Compound, System, Functional, Remark, ⁶⁹Ga quadrupolar coupling constant CQ [MHz], Spin density integrated over the atom's Voronoi cell [electrons]
wurtzite GaN, "missing gallium atom adjacent to manganese incorporated on the gallium sublattice, charge +1, spin 2, about C1 symmetry, nucleus: Ga with 4 N at 1.92 to 1.95 Å, 5.57 Å from the atom with the most spin", DD-PBE0 on HSE06 geometries, a state with opposed spins is lower; the ground state is unsure, 11.6, -0.005